Simulation summary

| Crystal | Space group | Case | Theory | Remark | ⁶⁹Ga isotropic hyperfine coupling [MHz] | Anisotropic part (A∥ − a_iso)/2 of the ⁶⁹Ga hyperfine interaction [MHz] |
|---|---|---|---|---|---|---|
| wurtzite GaN | P63mc | F on N's site next to Li on Ga's site, charge +1, spin 1/2, about Cs symmetry, nucleus: Ga with 4 N at 1.94 to 1.95 Å, 4.39 Å from the atom with the most spin, mean of 2 alike | PBEsol on HSE06 geometries | the isotropic part lacks core polarization | -9.90 | 1.06 |